DFT results

Task: estimate the LAK on r2SCAN geometries result for an H atom (neighbours Zn at 1.70 Å (which has 3 O), Ga at 1.73 Å (4 O); nearest O at 2.35 and 2.50 Å) at interstitial H (charge -1; as H on metal; nearest metals Zn at 1.7 Å, Ga at 1.7 Å, Ga at 2.6 Å, Ga at 2.6 Å and Ga at 3.3 Å) in amorphous Ga-Zn oxide (Ga:Zn = 5:1) (remark: such values missed their lab check, which had only other elements; a learned potential made the glass; usually not the lowest form at this charge).
Answer: nuclear quadrupole coupling constant C_Q of ²H 0.057 MHz and asymmetry ηQ of the quadrupole coupling tensor 0.39

Q: What does LAK on r2SCAN geometries give for an H atom (neighbours In at 1.84 Å (which has 4 O), Ga at 1.89 Å (5 O); nearest O at 2.50 and 2.64 Å) at interstitial H (charge -1; as H on metal; nearest metals In at 1.8 Å, Ga at 1.9 Å, Zn at 2.5 Å, Zn at 3.2 Å and In at 3.3 Å) in amorphous 2:1:3 indium-gallium-zinc oxide (remark: such values missed their lab check, which had only other elements; a learned potential made the glass; usually not the lowest form at this charge; includes a lasting rearrangement of the glass)?
A: The nuclear quadrupole coupling constant C_Q of ²H is 0.057 MHz and the asymmetry ηQ of the quadrupole coupling tensor is 0.22.

Task: estimate the r²SCAN result for an H atom (neighbours Ga at 1.65 Å (which has 3 O), Zn at 1.84 Å (3 O); nearest O at 2.63 and 2.71 Å) at an O vacancy holding one H (charge -1; as H on metal; the missing O was bonded to 2 Ga and 2 Zn; nearest metals Ga at 1.7 Å, Zn at 2.1 Å, Ga at 2.3 Å, Zn at 2.4 Å and Zn at 2.8 Å) in amorphous oxide of Ga and Zn in the atomic ratio 1:1 (remark: such values missed their lab check, which had only other elements; a learned potential made the glass; it may ionize in a larger cell; metals trap two of the electrons).
Answer: nuclear quadrupole coupling constant C_Q of ²H 0.064 MHz and asymmetry ηQ of the quadrupole coupling tensor 0.31

Task: estimate the LAK on r2SCAN geometries result for an H atom (neighbours Zn at 1.71 Å (which has 4 O), In at 1.90 Å (4 O); nearest O at 2.39 and 2.54 Å) at interstitial H (charge -1; as H on metal; nearest metals Zn at 1.7 Å, In at 1.9 Å, In at 2.8 Å, Zn at 2.8 Å and Zn at 2.9 Å) in amorphous In-Zn oxide (In:Zn = 1:5) (remark: such values missed their lab check, which had only other elements; a learned potential made the glass; usually not the lowest form at this charge).
Answer: nuclear quadrupole coupling constant C_Q of ²H 0.058 MHz and asymmetry ηQ of the quadrupole coupling tensor 0.23

Task: estimate the r²SCAN result for an H atom (of a hydroxyl; nearest O at 0.970 and 2.46 Å; its O has Ga at 1.91 Å (which has 4 O), In at 2.28 Å (5 O), In at 2.61 Å (6 O)) at interstitial H (charge -1; as a hydroxyl; nearest metals Ga at 2.4 Å, In at 2.7 Å, In at 2.7 Å, In at 2.9 Å and In at 3.1 Å) in amorphous 4:1:1 indium-gallium-zinc oxide (remark: such values missed their lab check, which had only other elements; a learned potential made the glass; metals trap two of the electrons, and in HSE06 such forms are almost never as stable as charge +1; includes a lasting rearrangement of the glass).
Answer: nuclear quadrupole coupling constant C_Q of ²H 0.293 MHz and asymmetry ηQ of the quadrupole coupling tensor 0.05

Task: estimate the r²SCAN result for an H atom (neighbours In at 1.87 Å (which has 5 O), In at 1.94 Å (4 O); nearest O at 2.62 and 2.74 Å) at an O vacancy with one H 2.2 Å away (charge -1; as H on metal; the missing O was bonded to 1 In and 2 Ga; the metals nearest to the vacant site are Ga at 1.0 Å, Ga at 1.8 Å, In at 2.7 Å, In at 3.0 Å and Zn at 3.4 Å) in amorphous In-Ga-Zn oxide (In:Ga:Zn = 2:1:1) (remark: such values missed their lab check, which had only other elements; a learned potential made the glass; metals trap two of the electrons, and in HSE06 such forms are almost never as stable as charge +1).
Answer: nuclear quadrupole coupling constant C_Q of ²H 0.061 MHz and asymmetry ηQ of the quadrupole coupling tensor 0.15

Q: What does r²SCAN give for an H atom (neighbours In at 1.83 Å (which has 4 O), In at 2.37 Å (5 O); nearest O at 2.59 and 2.63 Å) at an O vacancy holding one H (charge -1; as H on metal; the missing O was bonded to 4 In; nearest metals In at 2.0 Å, In at 2.2 Å, In at 2.4 Å, In at 2.6 Å and Ga at 3.4 Å) in amorphous oxide of In and Ga in the atomic ratio 2:1 (remark: such values missed their lab check, which had only other elements; a learned potential made the glass; it may ionize in a larger cell; metals trap two of the electrons, and in HSE06 such forms are almost never as stable as charge +1; includes a lasting rearrangement of the glass)?
A: The nuclear quadrupole coupling constant C_Q of ²H is 0.051 MHz and the asymmetry ηQ of the quadrupole coupling tensor is 0.17.

Task: estimate the LAK on r2SCAN geometries result for an H atom (neighbours Ga at 1.55 Å (which has 3 O); nearest O at 2.73 and 2.77 Å) at an O vacancy holding one H (charge +1; as H on metal; the missing O was bonded to 1 In and 2 Ga; nearest metals Ga at 1.6 Å, Ga at 2.8 Å, In at 2.8 Å, In at 2.9 Å and Zn at 3.2 Å) in amorphous 1:2:1 indium-gallium-zinc oxide (remark: such values missed their lab check, which had only other elements; a learned potential made the glass).
Answer: nuclear quadrupole coupling constant C_Q of ²H 0.081 MHz and asymmetry ηQ of the quadrupole coupling tensor 0.09